DFT results

At the LC-ωPBE-D3(BJ)/SMD//B3LYP-D4 with no outer waters and a literature proton hydration energy level, the aqueous equilibrium [Sn(C3H3O4)(H2O)3]⁺ ⇌ [Sn(C3H2O4)(H2O)2] + H2O + H⁺ (ligand, in any protonation state: malonate) (remark: the same calculation in ωB97M-V/SMD missed its lab check; the method's mean absolute error on like measurements is 4.1 log units) shows an acidity constant pK_a at 25 °C of -1.7. According to LAK on r2SCAN geometries, a Ga atom (bonded to 4 O; 2.99 Å from the defect) at interstitial H (charge +1; as a hydroxyl; nearest metals Zn at 2.5 Å, Zn at 2.5 Å, Zn at 2.5 Å, Zn at 2.8 Å and Zn at 2.8 Å) in amorphous gallium zinc oxide with an atomic Ga:Zn ratio of 1:2 (remark: such values missed their lab check; a learned potential made the glass) has a nuclear quadrupole coupling constant C_Q of ⁷¹Ga of -13.8 MHz. At the PBEsol ΔSCF on HSE06 geometries level, an O atom (bonded to 2 Hf at 1.91 to 1.98 Å with an angle of 119°; 2.3 Å from the defect's centre; 0.2 Å into the amorphous SiO2 from the interface) at interstitial H (charge -1; 2.5 Å into the amorphous SiO2 from the interface) in a stack of amorphous Hf0.5Zr0.5O2 film on amorphous SiO2 (remark: atoms' shifts narrowly missed their lab check; one small model of the interface; includes this model's interface dipole) shows an oxygen 1s binding energy minus its average over the interior of the amorphous Hf0.5Zr0.5O2 lacking the defect of -1.03 eV, an initial-state part of ΔEB(O 1s) w.r.t. the mean EB of interior sites in amorphous Hf0.5Zr0.5O2 with the defect absent of -1.23 eV and an O 1s CLS, screening part (ref. mean line inside defect-free a-Hf0.5Zr0.5O2) of 0.20 eV. At the DD-r2SCAN level, the chlorine-beryllium pair (Cl_O–Be_Ga) in monoclinic gallium oxide (ground-state configuration in each charge state) (remark: the supercell may bias an open shell's anisotropy; not checked against measurements) shows an algebraically smallest eigenvalue of Pij, the elastic dipole tensor, in the +1 charge state with EF at the valence-band edge (positive if the crystal expands) of 2.0 eV, an intermediate principal value of the elastic dipole tensor (positive = expansive) for charge state +1, Fermi level at the VBM of 4.0 eV and a highest principal component of the elastic dipole tensor, P_max (charge state +1, Fermi level at the valence band maximum, positive for expansion of the host) of 8.6 eV. According to HSE06 + transition-state theory with a kT/h prefactor, an In dangling bond (back-bonded to two P and one O) near the HfO2/In-terminated InP(001) interface (0.9 Å into the InP from interface 2, the lower cation-terminated (001) face of InP against HfO2, total charge 0, reaction: In-H → bare In + H in a nearby bond) (remark: one path at one site in one model; the atom ends bonded to another, not bare; the bonds that change differ from those named; the products have a lower arrangement; not checked against measurements) has a log10 k_−1 (k_−1 in s⁻¹, reverse step, ZPE-corrected) at 125 °C of 2.9 and a log10 k_−1 (k_−1 in s⁻¹, reverse step, ZPE-corrected) at 400 °C of 7.2. At the PBEsol on rescaled r2SCAN geometries level, P trapped at a vacancy of N in TaN (P-62m) (remark: not checked against measurements; the small cell strains the interstitial, raising its energy) shows a log10 of the vacancy-to-host-atom ratio at which half of the phosphorus is trapped at 100 °C of -52.5, a log10 of the vacancy-to-host-atom ratio at which half of the phosphorus is trapped at 400 °C of -28.9 and a log10 of the vacancy-to-host-atom ratio at which half of the phosphorus is trapped at 800 °C of -18.0. At the rev-vdW-DF2//r2SCAN+rVV10 level, the etch step (*O)2SiF2 + HF(g) + H2O(g) → (*O)SiF3 + *OH + H2O(g) (HF breaking the Si-O back bond, with H2O as the proton's relay; once the site has reacted with 2 HF) on bare α-quartz SiO2(0001) closed by siloxane bridges (cell area 1.44 nm²) (remark: not checked against measurements) shows a total binding energy of the two coadsorbed reactants relative to the free molecules and surface (negative if bound) of -0.81 eV, a ΔE (separated reactants → separated products) of -0.32 eV, a ΔEr for the most favorable site identified (isolated reactants → isolated products) of -0.55 eV and an energy of the adsorbed products relative to the separated reactants of -0.91 eV. At the r2SCAN with a full core hole level, an O atom (neighbours Ga at 1.84 Å (which has 4 O), In at 2.08 Å (5 O), In at 2.19 Å (5 O); 2.13 Å from the defect) at an O vacancy (charge +2; the missing O was bonded to 2 In and 1 Ga; nearest metals Ga at 2.0 Å, In at 2.3 Å, In at 2.6 Å, Ga at 2.9 Å and Ga at 3.7 Å) in amorphous indium gallium oxide with an atomic In:Ga ratio of 2:1 (remark: such values missed their lab check; a learned potential made the glass) shows a chemical shift of the O K absorption edge onset vs. the same atom with the defect absent of -0.11 eV and an O K-edge XAS spectral centroid relative to that of the same atom in the absence of the defect of -0.36 eV.